Computed values

Within HSE06, orthorhombic AlTeI (space group Pnma) is found to have a calculated band-gap energy of 2.32 eV. hexagonal BHS (space group P6_3mc) was studied in HSE06+D3, where its calculated band-gap energy equals 4.64 eV.